Calculated properties

crystal & case & functional & remark & result \\
\hline
hydroxylated monoclinic HfO2(-111), with 2.3 terminal OH and 2.3 bridging OH per nm² & reaction O-H* + BCl3 → O-BCl2* + HCl (first ligand exchange), 1.31 nm² cell & rev-vdW-DF2//r2SCAN+rVV10 & r2SCAN+rVV10 missed its lab check on barriers; a higher saddle may lie on the way; other bonds change too; the path ends above the lowest product, and the step's own rise may be far lower; the saddle may be that of another motion & overall barrier height including desorption, max(Ej − Ei) over all states i and later states j 1.08 eV \\
outward diffusion of S at the stepped Ru(10-15) surface & 1.0 S atoms/nm², from its most stable site up to 2.15 Å deep to that on the surface & r2SCAN+rVV10 on rescaled rev-vdW-DF2 geometries & not checked against measurements; a host atom moved far off its site; metastable, as a structure with a displaced host atom lies lower; the saddle leads to a state with a displaced host atom & overall energy barrier without zero-point correction 0.73 eV \\
β-phase Si3N4(0001) with surface group densities of 6.0 nm⁻² (NH2) and 6.0 nm⁻² (NH) & reaction N-H* + N-SiH2Cl* → (N)2SiH2* + HCl (later ligand exchange; following N-H* + SiH2Cl2 → N-SiH2Cl* + HCl; the grafted Si is bonded to one NH of the surface), 1.50 nm² cell & ωB97M-V//r2SCAN+rVV10 & r2SCAN+rVV10 missed its lab check on barriers; may be largely strain; other bonds change too; the path ends above the lowest product, and the step's own rise may be far lower & energetic span δE, max(Ej − Ei) with state j after state i, desorption included 1.86 eV \\